| Compound | Symmetry | Case | Theory | Remark | Result |
|---|---|---|---|---|---|
| MnTa | #59 | - | GGA-PBE | not the ground state; doubtful | avg. NN distance r$_{NN}$ 2.631 angstrom; lattice parameter c 5.077 angstrom |
| MgZn$_2$Se$_3$ | #44 | +4.5% strain along [001], no Poisson relaxation | r²SCAN | - | avg. NN distance r$_{NN}$ 2.507 angstrom; smallest first-neighbour distance of selenium 2.490 angstrom; longest Se–neighbour distance in the first coordination sphere 2.614 angstrom |
| Bi$_2$Te$_2$S | #166 | biaxially strained by +1.6% in the (0001) plane, cell otherwise fixed | PBE+D3(BJ) | - | avg. NN distance r$_{NN}$ 3.029 angstrom; smallest first-neighbour distance of bismuth 3.013 angstrom; longest Bi–neighbour distance in the first coordination sphere 3.052 angstrom |
| RbKLa$_2$Se$_4$ | #12 | cell parameters taken from RbKLa$_2$Te$_4$ | GGA-PBE | - | avg. NN distance r$_{NN}$ 3.300 angstrom; average nearest-neighbor distance at the 6-coordinate Se site 3.471 angstrom |
| TiWAl | #42 | -2.4% strain along [010], no Poisson relaxation | GGA-PBEsol | - | avg. NN distance r$_{NN}$ 2.649 angstrom; smallest first-neighbour distance of titanium 2.655 angstrom; longest Ti–neighbour distance in the first coordination sphere 3.259 angstrom |
| spinel FeIn$_2$S$_4$ | - | +3.6% strain along [001], no Poisson relaxation | GGA-PBEsol | - | avg. NN distance r$_{NN}$ 2.406 angstrom; smallest first-neighbour distance of iron 2.317 angstrom; longest Fe–neighbour distance in the first coordination sphere 2.317 angstrom |
| ordered Sc$_{0.75}$Ga$_{0.25}$N | #221 | cell parameters taken from Sc$_3$InN$_4$ | GGA-PBE | - | avg. NN distance r$_{NN}$ 2.282 angstrom; average nearest-neighbor distance at the 6-coordinate Ga site 2.282 angstrom |
| ordered Hg$_{0.5}$Zn$_{0.5}$S | #156 | cell parameters taken from HgZnSe$_2$ | GGA-PBE | - | avg. NN distance r$_{NN}$ 2.529 angstrom; average nearest-neighbor distance at the 4-coordinate S site 2.601 angstrom |
| MnFeBr$_4$ | - | freestanding sheet, cell parameters taken from MnFeCl$_4$ | GGA-PBEsol | - | avg. NN distance r$_{NN}$ 2.568 angstrom; height difference Δz between the highest and lowest atoms 3.176 angstrom; average nearest-neighbor distance at the 3-coordinate Br site 2.582 angstrom |
| Na$_4$PbO$_4$ | #2 | cell parameters taken from Na$_4$SnO$_4$ | GGA-PBEsol | - | avg. NN distance r$_{NN}$ 2.167 angstrom; average nearest-neighbor distance at the 4-coordinate Pb site 2.071 angstrom |
| GeSi5N8 | Pm | +3% biaxial strain in the (010) plane, other dimensions held | GGA-PBEsol | - | avg. NN distance r$_{NN}$ 1.774 angstrom; smallest first-neighbour distance of germanium 1.827 angstrom; longest Ge–neighbour distance in the first coordination sphere 1.879 angstrom |
| WZrSeTe$_3$ | #156 | -2.25% strain along [1-100], no Poisson relaxation | rev-vdW-DF2 | - | avg. NN distance r$_{NN}$ 2.737 angstrom; smallest first-neighbour distance of tellurium 2.740 angstrom; longest Te–neighbour distance in the first coordination sphere 2.940 angstrom |
| Pb$_2$CaMoO$_6$ | #225 | cell parameters taken from Ba$_2$CaMoO$_6$ | r²SCAN | - | avg. NN distance r$_{NN}$ 2.169 angstrom; average nearest-neighbor distance at the 12-coordinate Pb site 2.976 angstrom |
| HfZrP2Br2 | - | sheet, on the lattice of HfZrAs2Br2 | GGA-PBE | - | avg. NN distance r$_{NN}$ 2.626 angstrom; height difference Δz between the highest and lowest atoms 3.593 angstrom; average nearest-neighbor distance at the 3-coordinate P site 2.567 angstrom |
| VMoC$_2$ | #123 | biaxially strained by +2.25% in the (110) plane, cell otherwise fixed | GGA-PBE | - | avg. NN distance r$_{NN}$ 2.140 angstrom; smallest first-neighbour distance of carbon 2.140 angstrom; longest C–neighbour distance in the first coordination sphere 2.188 angstrom |
| SnPbSi$_6$ | #160 | cell parameters taken from SnGeSi$_6$ | GGA-PBEsol | - | avg. NN distance r$_{NN}$ 2.385 angstrom; average nearest-neighbor distance at the 4-coordinate Pb site 2.589 angstrom |